formula	case	method	remark	reaction threshold energy from thermochemistry at 0 K [eV]
the gas-phase dissociative ionization e⁻ + IrCp(N2) → Ir(N2) + Cp⁺ + 2 e⁻	-	B2GP-PLYP-D3(BJ)//ωB97X-D3(BJ)	not checked against measurements	11.81
dissociative electron attachment to gas-phase YHCl$_{2}$ yielding YHCl⁻ + Cl	-	r²SCAN-D4//ωB97X-D3(BJ)	not checked against measurements	4.42
gas-phase ion-pair formation e⁻ + AlMePh → AlMe⁺ + Ph⁻ + e⁻	-	PBE0-D3(BJ)//ωB97X-D3(BJ)	not checked against measurements	9.13
the gas-phase dissociative ionization e⁻ + HNO3 → NO2 + OH⁺ + 2 e⁻	parent molecule: nitric acid	ωB97M-V//ωB97X-D3(BJ)	-	15.08
gas-phase negative ion formation via e⁻ + CHCl$_{2}$Br → CHCl$_{2}$ + Br⁻	-	ωB97M-V//ωB97X-D3(BJ)	not checked against measurements	-0.79
process CH$_{2}$F(g) + e⁻ → CHF(g) + H⁺(g) + 2e⁻	-	ωB97M-V//ωB97X-D3(BJ)	not checked against measurements	17.43
gas-phase negative ion formation via e⁻ + NiPr → (CH$_{3}$)$_{2}$CN + H⁻	parent molecule: isopropylnitrene	PBE0-D3(BJ)//ωB97X-D3(BJ)	not checked against measurements	0.59
gas-phase dissociative electron attachment e⁻ + ZnEt(OMe) → ZnEt + OCH3⁻	-	PBE0-D3(BJ)//ωB97X-D3(BJ)	not checked against measurements	2.06
gas-phase dissociative ionization e⁻ + Mg(NMe2) → Mg + NMe2⁺ + 2 e⁻	-	PBE0-D3(BJ)//ωB97X-D3(BJ)	not checked against measurements; a ground state's spin is unsure; the ion is taken intact, though it has a lower isomer	9.92
gas-phase dissociative ionization e⁻ + SiH2F(NsBu2) → SiHF(NsBu2) + H⁺ + 2 e⁻	-	ωB97M-V//ωB97X-D3(BJ)	not checked against measurements	17.52
gas-phase DI channel e⁻ + GaH(NH$_{2}$)$_{2}$ → 2e⁻ + Ga(NH$_{2}$)$_{2}$⁺ + H	-	PBE0-D3(BJ)//ωB97X-D3(BJ)	not checked against measurements	10.03
gas-phase negative ion formation via e⁻ + CH$_{2}$SiH$_{3}$ → SiH$_{3}$CH + H⁻	parent molecule: silylmethyl radical	ωB97M-V//ωB97X-D3(BJ)	not checked against measurements	3.62
reaction SiCl$_{2}$(OH)(g) + e⁻ → SiCl$_{2}$⁺(g) + OH⁻(g) + e⁻	-	CCSD(T)//ωB97X-D3(BJ)	not checked against measurements	11.39
the gas-phase dissociative ionization e⁻ + SiMe(OH) → Si(OH) + CH3⁺ + 2 e⁻	-	PBE0-D3(BJ)//ωB97X-D3(BJ)	not checked against measurements	13.06
gas-phase dissociative electron attachment e⁻ + WO(OMe)2 → W(OMe)2⁻ + O	-	CCSD(T)//ωB97X-D3(BJ)	not checked against measurements	7.39
dissociative (e,2e) ionization of gas-phase B(NH$_{2}$)$_{2}$ to NH$_{2}$⁺ and neutral B(NH$_{2}$)	-	r²SCAN-D4//ωB97X-D3(BJ)	not checked against measurements	15.24
the gas-phase dissociative electron attachment e⁻ + Si(NH2)(NMe2)2 → Si(NMe2)2 + NH2⁻	-	r²SCAN-D4//ωB97X-D3(BJ)	not checked against measurements	2.06
gas-phase dissociative ionization e⁻ + Al(allyl)Me2 → Al(allyl)Me + CH3⁺ + 2 e⁻	-	B2GP-PLYP-D3(BJ)//ωB97X-D3(BJ)	not checked against measurements	13.14
gas-phase ion-pair formation e⁻ + InEt2 → InEt⁺ + C2H5⁻ + e⁻	-	r²SCAN-D4//ωB97X-D3(BJ)	not checked against measurements	8.11
dissociative (e,2e) ionization of gas-phase Rh(CO)$_{2}$(NO) to CO⁺ and neutral Rh(CO)(NO)	-	r²SCAN-D4//ωB97X-D3(BJ)	not checked against measurements	15.17
the gas-phase dissociative ionization e⁻ + InMeBr2 → InMeBr + Br⁺ + 2 e⁻	-	B2GP-PLYP-D3(BJ)//ωB97X-D3(BJ)	not checked against measurements	15.07
gas-phase dissociative ionization e⁻ + Ir(allyl)2 → Ir(allyl) + allyl⁺ + 2 e⁻	-	CCSD(T)//ωB97X-D3(BJ)	not checked against measurements	11.64
gas-phase dissociative electron attachment e⁻ + SiMe2(SiMe3) → SiMe(SiMe3) + CH3⁻	-	ωB97M-V//ωB97X-D3(BJ)	not checked against measurements	2.79
the gas-phase ion-pair formation e⁻ + CF3CHF → C2HF3⁺ + F⁻ + e⁻	parent molecule: 1,2,2,2-tetrafluoroethyl radical	PBE0-D3(BJ)//ωB97X-D3(BJ)	not checked against measurements	9.48